Calculated properties

amorphous SiO2 with 4.1 Si-CH3 per nm², C atom (in a molecule with no bond to the surface; bonded to 2 H and 2 C; one of 2 alike) of intact adsorbed BuPO3H2, coverage 0.69 per nm²; PBEsol ΔSCF on r2SCAN+rVV10 geometries (remark: not checked against measurements; one small patch, and a learned potential made the glass); core-level C 1s binding-energy shift (relative to C bonded to 2 H and 2 C in gaseous BuPO3H2, a mean over 2 such atoms): -0.98 eV